Calculations on Fe$_{2}$LiSi [No. 59] with r2SCAN yield a density of 5.21 g/cm³, an E$_{coh}$ of 4.00 eV/atom and a DOS(E$_{F}$) of 0.426 per eV per atom.
Calculations on TbK$_{2}$RbCl$_{6}$ [No. 146] with r2SCAN, for one domain at 0 K yield an absolute c-axis piezoelectric strain coefficient d$_{33}$ of 28.0 pC/N.
With r2SCAN+rVV10, we obtain for GaNH$_{2}$F$_{2}$ [No. 63] a volume per atom of 9.2 A^3/atom.
Calculations on Ag$_{6}$NaTe$_{4}$ [No. 139] with r2SCAN+rVV10 yield an integrated solar absorptance A$_{sol}$ of an optically flat surface of 67 %, a localised surface plasmon Q factor (−ε$_{1}$/ε$_{2}$) for 633 nm light of 0.00, a R(633 nm) of 31 %, a visible light transmittance of a film 10 nm thick of 41 %, a 633 nm reflectivity contrast between light polarizations of 25 points and a mean interband contribution to Im ε between 800 and 2500 nm of 4.6.